## zinc blende GaAs, V_Ga, net spin 3 μB at charge 0 and 2 μB at charge -1
HSE06 results
remark: the spin is unsure; such values missed their lab check
reorganization energy in charge state 0, from the optimized geometry of charge state -1: 0.18 eV
Huang–Rhys factor in charge state 0, starting from the geometry of charge state -1: 15
ħΩ (charge 0, 0/-1 configuration coordinate): 11 meV
reorganization energy in charge state -1, from the optimized geometry of charge state 0: 0.28 eV
Huang–Rhys factor in charge state -1, starting from the geometry of charge state 0: 20
ħΩ (charge -1, 0/-1 configuration coordinate): 14 meV

## monoclinic HfO2 (P21/c), interstitial Co, net spin 1 μB at charge +2 and 2 μB at charge +1
DD-r2SCAN results
remark: a lower electronic state was found; such values missed their lab check
reorganization energy in charge state +2, from the optimized geometry of charge state +1: 1.31 eV
Huang–Rhys factor in charge state +2, starting from the geometry of charge state +1: 26
ħΩ (charge +2, +2/+1 configuration coordinate): 46 meV
reorganization energy in charge state +1, from the optimized geometry of charge state +2: 1.34 eV
Huang–Rhys factor in charge state +1, starting from the geometry of charge state +2: 29
ħΩ (charge +1, +2/+1 configuration coordinate): 42 meV

## 4H-SiC, Ga_Si, on the hexagonal site of Si, net spin 1 μB at charge 0 and 0 μB at charge -1
HISS results
remark: such values missed their lab check
reorganization energy in charge state 0, from the optimized geometry of charge state -1: 0.31 eV
Huang–Rhys factor in charge state 0, starting from the geometry of charge state -1: 6.0
ħΩ (charge 0, 0/-1 configuration coordinate): 42 meV
reorganization energy in charge state -1, from the optimized geometry of charge state 0: 0.55 eV
Huang–Rhys factor in charge state -1, starting from the geometry of charge state 0: 9.0
ħΩ (charge -1, 0/-1 configuration coordinate): 56 meV

## β-Si3N4, Re_Si, net spin 0 μB at charge -3 and 1 μB at charge -4
DD-r2SCAN results
remark: one charge is never the lowest (negative U); an unsure charge correction; such values missed their lab check
reorganization energy in charge state -3, from the optimized geometry of charge state -4: 1.21 eV
Huang–Rhys factor in charge state -3, starting from the geometry of charge state -4: 25
ħΩ (charge -3, -3/-4 configuration coordinate): 44 meV
reorganization energy in charge state -4, from the optimized geometry of charge state -3: 1.31 eV
Huang–Rhys factor in charge state -4, starting from the geometry of charge state -3: 21
ħΩ (charge -4, -3/-4 configuration coordinate): 56 meV

## α-quartz SiO2 (#154), As_Si–H_i center, net spin 1 μB at charge -1 and 0 μB at charge -2, in a metastable form at charge -2
r2SCAN results
remark: it has rearranged away from the named sites; one charge is never the lowest (negative U); the pair isn't bound at some charges; one charge would lose its carrier to a band; such values missed their lab check
reorganization energy in charge state -1, from the optimized geometry of charge state -2: 1.81 eV
reorganization energy in charge state -2, from the optimized geometry of charge state -1: 1.20 eV

## monoclinic ZrO2 (#14), Os_Zr, net spin 0 μB at charge -2 and 1 μB at charge -3, in a metastable form at charge -2
DD-r2SCAN results
remark: a lower electronic state was found; one charge is never the lowest (negative U); such values missed their lab check
reorganization energy in charge state -2, from the optimized geometry of charge state -3: 2.10 eV

## InGaZnO4 (P2/m), Li on Zn's site, with its cations ordered, net spin 1 μB at charge 0 and 0 μB at charge -1
DD-r2SCAN results
remark: from an extrapolated curve; such values missed their lab check
reorganization energy in charge state 0, from the optimized geometry of charge state -1: 1.42 eV
Huang–Rhys factor in charge state 0, starting from the geometry of charge state -1: 49

## diamond (C), V_C, net spin 2 μB at charge 0 and 3 μB at charge -1, in a metastable form at charge 0
HISS results
remark: such values missed their lab check
reorganization energy in charge state 0, from the optimized geometry of charge state -1: 0.12 eV
Huang–Rhys factor in charge state 0, starting from the geometry of charge state -1: 1.5
ħΩ (charge 0, 0/-1 configuration coordinate): 82 meV
reorganization energy in charge state -1, from the optimized geometry of charge state 0: 0.11 eV
Huang–Rhys factor in charge state -1, starting from the geometry of charge state 0: 1.4
ħΩ (charge -1, 0/-1 configuration coordinate): 78 meV

## wurtzite GaN (P63mc), Sc on Ga's site next to a vacancy of Ga, net spin 3 μB at charge 0 and 2 μB at charge -1
DD-r2SCAN results
remark: the spin is unsure; such values missed their lab check
reorganization energy in charge state 0, from the optimized geometry of charge state -1: 0.57 eV
Huang–Rhys factor in charge state 0, starting from the geometry of charge state -1: 15
ħΩ (charge 0, 0/-1 configuration coordinate): 33 meV
reorganization energy in charge state -1, from the optimized geometry of charge state 0: 0.62 eV
Huang–Rhys factor in charge state -1, starting from the geometry of charge state 0: 16
ħΩ (charge -1, 0/-1 configuration coordinate): 34 meV

## alpha-Al2O3, H_i, net spin 0 μB at charge +1 and 1 μB at charge 0
r2SCAN results
remark: one charge is never the lowest (negative U); such values missed their lab check
reorganization energy in charge state +1, from the optimized geometry of charge state 0: 3.89 eV

## Si2N2O (#36), Zn_Si, net spin 3 μB at charge +1 and 2 μB at charge 0, in a metastable form at charge 0
HISS results
remark: the spin is unsure; such values missed their lab check
reorganization energy in charge state +1, from the optimized geometry of charge state 0: 1.01 eV
Huang–Rhys factor in charge state +1, starting from the geometry of charge state 0: 15
ħΩ (charge +1, +1/0 configuration coordinate): 60 meV
reorganization energy in charge state 0, from the optimized geometry of charge state +1: 1.08 eV
Huang–Rhys factor in charge state 0, starting from the geometry of charge state +1: 14
ħΩ (charge 0, +1/0 configuration coordinate): 68 meV

## beta-Ga2O3, V_O–V_O center, on the O site with 3 Ga neighbours at a mean 1.91 Å and the O site with 3 Ga neighbours at a mean 1.87 Å, net spin 0 μB at charge +2 and 1 μB at charge +1
r2SCAN results
remark: one charge is never the lowest (negative U); such values missed their lab check
reorganization energy in charge state +2, from the optimized geometry of charge state +1: 1.23 eV
Huang–Rhys factor in charge state +2, starting from the geometry of charge state +1: 59
ħΩ (charge +2, +2/+1 configuration coordinate): 17 meV
ħΩ (charge +1, +2/+1 configuration coordinate): 18 meV